InAsTe3 [P21/m] | r²SCAN + SOC (remark: The undoped crystal's own electrons and holes change the coefficient by 10 μV/K or more up to 10²⁰ per cm³ at 300 K, up to 10²¹ at 600 K and up to 10²¹ at 900 K, and the second set's often at heavier doping and lower temperature too. Those values, of which some even have their sign reversed, hang on the overlap, and on giving electrons and holes the same relaxation time. r2SCAN can close a real gap. HSE06 gives these bands a gap of 0.09 eV) | intrinsic thermopower along the most conductive direction at 300 K -24 μV/K | intrinsic thermopower along the most conductive direction at 600 K -54 μV/K | intrinsic thermopower along the most conductive direction at 900 K -79 μV/K | zero-doping Seebeck coefficient at 300 K in the second most conductive principal direction 11 μV/K | zero-doping Seebeck coefficient at 600 K in the second most conductive principal direction -51 μV/K | zero-doping Seebeck coefficient at 900 K in the second most conductive principal direction -97 μV/K
ZnHfPN [R-3m] | HSE06 + SOC | undoped conductivity σ along lattice vector a divided by scattering time τ at 600 K 0.0054 ×10¹⁸ per Ω m s | undoped conductivity σ along lattice vector a divided by scattering time τ at 900 K 0.13 ×10¹⁸ per Ω m s | undoped electrical conductivity over relaxation time along the c axis at 600 K 0.0017 ×10¹⁸ per Ω m s | undoped electrical conductivity over relaxation time along the c axis at 900 K 0.034 ×10¹⁸ per Ω m s
PtSiS [Pca21], conduction electrons | r²SCAN + SOC | highest power factor normalised by the relaxation time at 300 K 8.4 ×10¹⁰ W/(m K² s) | highest power factor normalised by the relaxation time at 600 K 24 ×10¹⁰ W/(m K² s) | highest power factor normalised by the relaxation time at 900 K 42 ×10¹⁰ W/(m K² s)
Al4CaBaO8 [Imm2] | DFT-r2SCAN | low-frequency dielectric constant 10
FeBAs2O6 [C2/c] | r²SCAN+U+rVV10 | mean Fe on-site force constant 247 N/m | mean B on-site force constant 460 N/m | mean As on-site force constant 369 N/m | mean O on-site force constant 266 N/m
MnZn2CuS4 [I-42m], 300 K | DFT-r2SCAN | cubic force at classical thermal amplitudes (% of harmonic) 24 | four-phonon percentage of the total scattering rate of heat-carrying phonons 23 | percentage contribution of tunneling to thermal conductivity 1
InSbS3 [Pnma] | DFT-r2SCAN | large-polaron binding energy for holes 51 meV | binding energy Eb of the Frohlich electron polaron 38 meV
double perovskite RuEuSr2O6, 600 K | DFT-r2SCAN | single-grain lattice thermal conductivity κl (a axis, 100 nm grain) 1.5 W m-1 K-1 | κL along b in a single 100 nm grain 1.5 W m-1 K-1 | intragranular κ_lat along the c axis (grain size 100 nm) 1.6 W m-1 K-1